Calculated properties

We ran DFT (PBEsol) on Lu2ZrO5 (Cmcm) and found that its compression modulus is 156 GPa.

When a 2D sheet of PdPtTe₃S is calculated with HSE12s (remark: doubtful), the electron work function is 4.3 eV.

When a slab model of the (110) surface of NbTi₂Sb (thickness ≈ 10 Å, indices referred to the ordered cell, As substituted for the outermost Sb) is calculated with HSEsol, the electronic density of states near the Fermi level (within about 0.2 eV) is 0.614 states/eV per atom.

When ordered Mg₀.₅Zn₀.₅Ni₂ (F4̄3m) is calculated with HSE06 hybrid DFT, the electronic density of states near the Fermi level (within about 0.4 eV) is 0.630 states/eV per atom.